Simulation summary

Within LDA, hexagonal InAlSb2 (space group P63mc) (lattice parameters set to GaAlSb2 values) is found to have a theoretical band gap of 0.0 eV.